{"compound": "rutile tin dioxide", "system": "Sn vacancy neighboring a Sb dopant on a Sn site (V_Sn–Sb_Sn), charge -2, spin 1/2, about C1 symmetry, nucleus: Sn with 6 O at 1.93 to 2.12 Å, 2.09 Å from the atom with the most spin", "method": "r2SCAN on HSE06 geometries", "remark": "not fully relaxed; the isotropic part lacks core polarization", "¹¹⁹Sn isotropic hyperfine parameter [MHz]": 178, "anisotropic ¹¹⁹Sn hyperfine coupling constant b (A∥ = a + 2b) [MHz]": 6.13}